Simulation summary

1. Si dangling bond with back-bonds to two Si and one O near the interface between SiO2 and Si0.75Ge0.25(001) pseudomorphic to Si, 0.7 Å into the Si0.75Ge0.25 from interface 2, total charge +1, reaction: Si-H → H in one of that atom's back bonds: HSE06 hybrid DFT (remark: one path at one site in one model; the end is hardly a minimum; this method missed its lab check) FS energy w.r.t. neutral passivated site + h⁺ at E_VBM(Si0.75Ge0.25) 1.95 eV
2. anatase (titanium(IV) oxide), Co incorporated on the Ti sublattice, total spin moment of 1 μB in the 0 charge state and 2 μB in the -1 charge state, with a metastable structure in the -1 charge state: DD-r²SCAN (remark: the same atoms are lower as another defect; a lower electronic state was found; the host also self-traps holes; such values missed their lab check) vertical emission energy for radiative hole capture at charge state -1 0.64 eV, optical ionization energy (vertical) for hole detrapping from charge 0 2.59 eV
3. normal spinel magnesium aluminium oxide, W in an interstitial position: r2SCAN meta-GGA (remark: the guest may have taken a host atom's site) Bader charge on W for defect charge state q = +6 3.20 e, Bader charge on W for defect charge state q = +5 2.82 e
4. InGaZnO4 in a low-density amorphous state at 5.24 g/cm³, Zn atom (neighbours O at 1.88 and 1.89 Å; H at 1.56 Å; nearest metal Zn at 2.93 Å; 1.56 Å from the defect) at an O vacancy with one H 2.5 Å away (charge 0; as H on metal; the missing O was bonded to 1 Ga and 2 Zn; the metals nearest to the vacant site are Ga at 1.7 Å, Zn at 1.8 Å, Zn at 2.2 Å, Ga at 3.5 Å and Zn at 3.6 Å): LAK on r²SCAN geometries (remark: not checked against measurements; a learned potential made the glass; the isotropic part lacks core polarization; this form is never the stable one in HSE06) ⁶⁷Zn isotropic hyperfine parameter A_iso -13.7 MHz, smallest-magnitude ⁶⁷Zn A-tensor principal component -9.9 MHz, intermediate-magnitude principal value of the ⁶⁷Zn hyperfine tensor -14.7 MHz, largest-magnitude principal value of the ⁶⁷Zn hyperfine tensor -16.6 MHz
5. Si-O bond-breaking step in the wet etch of Si(OSiH3)(CH3)2-OSiH3 (low-k organosilicate glass cluster model) by aqueous HF with H3PO4, direct mechanism without adduct formation, not the lowest-energy route found, 3 extra explicit waters, 1 mol L⁻¹ pre-associated etchant: LC-ωPBE-D3(BJ)/SMD//B3LYP-D4 (remark: this method missed its lab check) largest free energy barrier at 25 °C measured from the reactants or any preceding minimum 86.9 kJ/mol
6. beta-gallium sesquioxide (space group C2/m, no. 12), complex of Hf incorporated on the Ga sublattice and Zn incorporated on the Ga sublattice, charge +1, spin 1/2, on the Ga site with 4 O at a mean 1.84 Å and the Ga site with 6 O at a mean 2.00 Å, about C1 symmetry, nucleus: Hf with 6 O at 1.97 to 2.18 Å, part of the defect, 4.7 Å from the atom with the most spin: DD-PBE0 on HSE06 geometries (remark: the isotropic part lacks core polarization) isotropic component of the ¹⁷⁷Hf hyperfine tensor 0.04 MHz, axial part (A∥ − A_iso)/2 of the ¹⁷⁷Hf hyperfine tensor 0.07 MHz
7. Mo_Al near the a-Al2O3/a-InGa3Zn2O8 interface, d = 0.0 Å from interface 1 into a-InGa3Zn2O8, local coordination 5 × O: TASK (remark: one site in one model) effective electron correlation energy, U_eff, of the defect in charge state +2 1.11 eV
8. second reaction intermediate (IM2) in the aqueous-phase Al–Sb scission of the AlSb model cluster Al(OH)2(H2O)-SbH2 by HF, 3 further explicit waters, etchant at 1 mol/L, a path on which the metal first binds the new group; at this point: with the bond broken and a new group other than water on the metal: ωB97M-V/SMD//B3LYP-D4 Wiberg bond order (WBO) of the new aluminum–fluorine bond 0.48